rVV10 predicts that Ga substituting for Se (site 2 of 2) in gamma-InSe (R3m) (1 in 14) has an energy of substitution of 2.5 eV.
HSE06 gives N substituting for S (next to 2 Mo and 1 Ta) in a sheet of TaMoS2Se2 (1 in 12) an energy of substitution of 1.8 eV.
SevenNet-0 (machine-learned potential) predicts that the point defect Sc(W) (site 1 of 3) in W₃MoS₅Te₃ (P3m1) (1 in 9) (remark: doubtful: it includes the strain energy of another functional's geometry) has an energy of substitution of -1.7 eV.
HSE06 gives the point defect Tl(Al) in UNi₄Al (F4̄3m) (1 in 4) an energy of substitution of 1.4 eV.
r²SCAN predicts that the point defect Br(O) (site 3 of 3) in Ba₂WO₃F₄ (Cc) (1 in 12) has an energy of substitution of 5.3 eV.
PET-OMat-S (machine-learned potential) gives As substituting for Te in PbCd3Se3Te (Pmm2) (1 in 4) an energy of substitution of 1.1 eV.
r²SCAN gives As substituting for Te (site 3 of 4) in MgZn6S3Te4 (Cm) (1 in 12) (remark: doubtful) an energy of substitution of 1.2 eV.
r²SCAN+rVV10 predicts that W substituting for Zr in Hf3Zr2CN4 (C2/m) (1 in 6) has an energy of substitution of 3.1 eV.
GGA-PBEsol gives the point defect Bi(Ca) in CaMnF₆ (P312) (1 in 6) (remark: doubtful: two programs disagree under PBEsol) an energy of substitution of 5.4 eV.
r²SCAN gives Cu substituting for Hf in cotunnite HfO2 (Pnma) (1 in 16) (remark: doubtful) an energy of substitution of 11.8 eV.
LDA predicts that the point defect Co(Zn) in SrAu₂ZnSn (I4̄m2) (1 in 5) (remark: doubtful: it includes the strain energy of another functional's geometry) has an energy of substitution of 1.3 eV.
HSE06+D3(BJ) predicts that the point defect Lu(Ta) (site 1 of 2) in 6R-tantalum disulfide (R3m) (1 in 8) has an energy of substitution of -1.3 eV.